half-Heusler ZrRhSb, +1% isotropic strain within the (110) plane / DFT (PBEsol) / calculated smallest direct gap: 1.990 eV